DFT results

crystal & functional & remark & log10 of the rate constant in cm³ molecule⁻¹ s⁻¹ (100 °C, high-pressure limit) & log10 of the rate constant in cm³ molecule⁻¹ s⁻¹ (200 °C, high-pressure limit) & log10 of the rate constant in cm³ molecule⁻¹ s⁻¹ (300 °C, high-pressure limit) & log10 of the rate constant in cm³ molecule⁻¹ s⁻¹ (400 °C, high-pressure limit) \\
\hline
reaction of Ti(NH₂)Cl₃ with NH₃ to form Ti(NH₂)₂Cl₂ and HCl in the gas phase & transition-state theory with Eckart tunneling on ωB97M-V//ωB97X-D3(BJ) & this method missed its lab check on rates & -22.9 & -21.0 & -19.7 & -18.8 \\
reaction of Zr(OH)F₃ with H₂O to form Zr(OH)₂F₂ and HF in the gas phase & transition-state theory with Eckart tunneling on PW6B95-D3(BJ)//ωB97X-D3(BJ) & the same calculation in ωB97M-V missed its lab check on rates & -15.7 & -14.8 & -14.4 & -14.1 \\